Crystal & Space group & Case & Method & Remark & Result \\
\hline
CrB-type AlZr & Cmcm & - & PBEsol & doubtful & mean Fermi speed 3.818 10⁵ m/s \\
monoclinic MoRu intermetallic & P2$_{1}$/m & - & MS-PBEl & doubtful & mean Fermi speed 4.427 10⁵ m/s \\
Ti3Al & Pm-3m & on the lattice of Ti3In & LDA & doubtful & mean Fermi speed 1.689 10⁵ m/s \\
tetragonal MgLaSn$_{2}$ intermetallic & P4/mmm & - & LDA & doubtful & mean Fermi speed 6.027 10⁵ m/s \\
MgSn & Pm-3m & on the lattice of InSn & vdW-DF3-opt2 & doubtful & mean Fermi speed 11.77 10⁵ m/s \\
tetragonal Ba$_{2}$LiCu intermetallic & P4/mmm & - & r2SCAN & doubtful & mean Fermi speed 3.413 10⁵ m/s \\
hexagonal RuCu$_{3}$ intermetallic & P$\bar{6}$m2 & - & vdW-DF-C09 & doubtful & mean Fermi speed 4.549 10⁵ m/s \\
MoGeO2 & R-3m & - & PBEsol & - & mean Fermi speed 6.221 10⁵ m/s; modulus of rigidity (Hill average) 82.88 GPa; Hill-averaged Young's modulus 211.9 GPa; elastic stiffness c11 307.7 GPa; elastic stiffness c12 113.1 GPa; elastic stiffness c13 46.20 GPa \\
tetragonal SrYAg$_{2}$ intermetallic & P4/mmm & - & HSE06 & - & mean Fermi speed 5.451 10⁵ m/s \\
hexagonal close-packed rhodium & - & at 12 GPa & PBEsol+SOC & doubtful & mean Fermi speed 3.976 10⁵ m/s \\
L12 Ni3Ge & Pm-3m & -4.5% biaxial strain in the (111) plane & rVV10 & - & mean Fermi speed 1.583 10⁵ m/s; strain energy per atom 61.69 meV atom⁻¹; mean in-plane stress σ$_{∥}$ (positive = tensile) -20.87 GPa \\
orthorhombic Zr$_{3}$In intermetallic & Pmmm & - & LDA & doubtful & mean Fermi speed 2.713 10⁵ m/s \\
Pt3Pd & Pm-3m & on the lattice of Pt3Ag & r2SCAN+SOC & doubtful & mean Fermi speed 2.808 10⁵ m/s \\
tetragonal TiZn$_{2}$Sb (titanium zinc antimonide) & P4/mmm & - & r2SCAN & doubtful & mean Fermi speed 4.761 10⁵ m/s \\
trigonal RuAl$_{3}$ intermetallic & P$\bar{3}$m1 & - & optB88-vdW & doubtful & mean Fermi speed 5.593 10⁵ m/s \\
rhombohedral BaCaPtGa intermetallic & R3m & - & r2SCAN+SOC & doubtful & mean Fermi speed 3.233 10⁵ m/s \\